{"compound": "amorphous SiO2 (densified)", "system": "one H2O molecule, transition state at a single cell's bottleneck: centre to nearest atom of the empty glass 2.13 Å, ring composition 6 Si and 6 O, shortest guest–glass separation H···O 1.92 Å", "method": "r2SCAN+rVV10", "remark": "the glass is a bond-switching model", "7th highest guest harmonic frequency in the frozen-host approximation [1/cm]": 400, "8th highest guest harmonic frequency in the frozen-host approximation [1/cm]": 310}